Simulation summary

Calculations on CH3CH(CH3)OH adsorbed on Si-terminated C54-TiSi2(111) with rev-vdW-DF2 (remark: this method missed its lab check on binding energies) yield a harmonic free energy of adsorption at 10 Pa (200 °C) of 0.64 eV, a harmonic free energy of adsorption at 10 Pa (300 °C) of 0.88 eV and a harmonic free energy of adsorption at 10 Pa (400 °C) of 1.12 eV.
Calculations on the Si-terminated TiSi(210) slab with SiCl3N(CH3)2 adsorbed (bulk axes b < c < a) with rev-vdW-DF2 (remark: this method missed its lab check on binding energies) yield a harmonic free energy of adsorption at 10 Pa (200 °C) of 0.46 eV, a harmonic free energy of adsorption at 10 Pa (300 °C) of 0.73 eV and a harmonic free energy of adsorption at 10 Pa (400 °C) of 0.99 eV.
With rev-vdW-DF2, we obtain for CH3C(CH2)NH2 adsorbed on Ni-terminated δ-Ni2Si(100) (axes b < a < c) (remark: this method missed its lab check on binding energies) a harmonic free energy of adsorption at 10 Pa (200 °C) of -0.47 eV, a harmonic free energy of adsorption at 10 Pa (300 °C) of -0.19 eV and a harmonic free energy of adsorption at 10 Pa (400 °C) of 0.09 eV.
Calculations on SiCl3N(CH3)2 on the Si-terminated (10-12) surface of TaSi2 with rev-vdW-DF2 (remark: this method missed its lab check on binding energies) yield a harmonic free energy of adsorption at 10 Pa (200 °C) of 0.65 eV, a harmonic free energy of adsorption at 10 Pa (300 °C) of 0.92 eV and a harmonic free energy of adsorption at 10 Pa (400 °C) of 1.19 eV.
Calculations on AlH2Cp adsorbed on Al/Co-terminated CoAl(110) with r²SCAN+rVV10//rev-vdW-DF2 (remark: the same calculation in rev-vdW-DF2 missed its lab check on binding energies; the slab's lower magnetic state isn't used) yield a harmonic free energy of adsorption at 10 Pa (200 °C) of -3.08 eV, a harmonic free energy of adsorption at 10 Pa (300 °C) of -2.77 eV and a harmonic free energy of adsorption at 10 Pa (400 °C) of -2.46 eV.
With rev-vdW-DF2, we obtain for AlH2(CH3O) adsorbed on Al-terminated Al3Ta(110) (remark: this method missed its lab check on binding energies) a harmonic free energy of adsorption at 10 Pa (200 °C) of -1.13 eV, a harmonic free energy of adsorption at 10 Pa (300 °C) of -0.86 eV and a harmonic free energy of adsorption at 10 Pa (400 °C) of -0.59 eV.
Calculations on adsorbed CH3CH(CH3)NCH2 on Al/Ni-terminated NiAl(110) with optB88-vdW//rev-vdW-DF2 (remark: the same calculation in rev-vdW-DF2 missed its lab check on binding energies) yield a harmonic free energy of adsorption at 10 Pa (200 °C) of 0.10 eV, a harmonic free energy of adsorption at 10 Pa (300 °C) of 0.39 eV and a harmonic free energy of adsorption at 10 Pa (400 °C) of 0.67 eV.
Calculations on Al(N(CH3)2)Cl2 adsorbed on Al-terminated θ-CuAl2(001) with optB88-vdW//rev-vdW-DF2 (remark: the same calculation in rev-vdW-DF2 missed its lab check on binding energies) yield a harmonic free energy of adsorption at 10 Pa (200 °C) of -0.94 eV, a harmonic free energy of adsorption at 10 Pa (300 °C) of -0.66 eV and a harmonic free energy of adsorption at 10 Pa (400 °C) of -0.38 eV.
Calculations on O2 adsorbed on Ni/Si-terminated NiSi(111) with RPBE//rev-vdW-DF2 (remark: the same calculation in rev-vdW-DF2 missed its lab check on binding energies) yield a harmonic free energy of adsorption at 10 Pa (200 °C) of -1.30 eV, a harmonic free energy of adsorption at 10 Pa (300 °C) of -1.06 eV and a harmonic free energy of adsorption at 10 Pa (400 °C) of -0.81 eV.
With optB88-vdW//rev-vdW-DF2, we obtain for Al(N(CH3)2)2(Me-amd) on Al/Rh-terminated RhAl(110) (Me-amd: N,N'-dimethylacetamidinate) (remark: the same calculation in rev-vdW-DF2 missed its lab check on binding energies) a harmonic free energy of adsorption at 10 Pa (200 °C) of -0.80 eV, a harmonic free energy of adsorption at 10 Pa (300 °C) of -0.41 eV and a harmonic free energy of adsorption at 10 Pa (400 °C) of -0.02 eV.
With r²SCAN+rVV10//rev-vdW-DF2, we obtain for ScCp3 adsorbed on Sc/Si-terminated ScSi(010) (axes c < a < b) (remark: the same calculation in rev-vdW-DF2 missed its lab check on binding energies) a harmonic free energy of adsorption at 10 Pa (200 °C) of -0.29 eV, a harmonic free energy of adsorption at 10 Pa (300 °C) of -0.02 eV and a harmonic free energy of adsorption at 10 Pa (400 °C) of 0.25 eV.
Calculations on SiI3N(CH3)2 on the Si-terminated (110) surface of Mo3Si with r²SCAN+rVV10//rev-vdW-DF2 (remark: the same calculation in rev-vdW-DF2 missed its lab check on binding energies; an adsorbate has partly split) yield a harmonic free energy of adsorption at 10 Pa (200 °C) of 0.14 eV, a harmonic free energy of adsorption at 10 Pa (300 °C) of 0.45 eV and a harmonic free energy of adsorption at 10 Pa (400 °C) of 0.76 eV.
Calculations on adsorbed SiF2 on Co/Si-terminated CoSi2(110) with RPBE//rev-vdW-DF2 (remark: the same calculation in rev-vdW-DF2 missed its lab check on binding energies) yield a harmonic free energy of adsorption at 10 Pa (200 °C) of -0.22 eV, a harmonic free energy of adsorption at 10 Pa (300 °C) of 0.03 eV and a harmonic free energy of adsorption at 10 Pa (400 °C) of 0.28 eV.
Calculations on Ru(cymene)(chd) adsorbed on Ru(10-11) (chd: 1,3-cyclohexadiene, cymene: p-cymene) with optB88-vdW//rev-vdW-DF2 (remark: the same calculation in rev-vdW-DF2 missed its lab check on binding energies) yield a harmonic free energy of adsorption at 10 Pa (200 °C) of -0.57 eV, a harmonic free energy of adsorption at 10 Pa (300 °C) of -0.26 eV and a harmonic free energy of adsorption at 10 Pa (400 °C) of 0.03 eV.
Calculations on adsorbed N2 on N/Ti-terminated TiN(100) with rev-vdW-DF2 (remark: this method missed its lab check on binding energies) yield a harmonic free energy of adsorption at 10 Pa (200 °C) of 0.59 eV, a harmonic free energy of adsorption at 10 Pa (300 °C) of 0.80 eV and a harmonic free energy of adsorption at 10 Pa (400 °C) of 1.01 eV.
Calculations on Ti(N(CH3)2)4 adsorbed on Al-terminated γ-TiAl(110) with optB88-vdW//rev-vdW-DF2 (remark: the same calculation in rev-vdW-DF2 missed its lab check on binding energies) yield a harmonic free energy of adsorption at 10 Pa (200 °C) of 0.13 eV, a harmonic free energy of adsorption at 10 Pa (300 °C) of 0.50 eV and a harmonic free energy of adsorption at 10 Pa (400 °C) of 0.87 eV.